First-principles data

hybrid DFT (HSE06) gives WSe2 (space group P-6m2) a calculated minimum vertical gap between the valence and conduction bands of 2.01 eV. Measurements on WSe2 (2H, P63/mmc) find a smallest direct gap of 1.73 eV.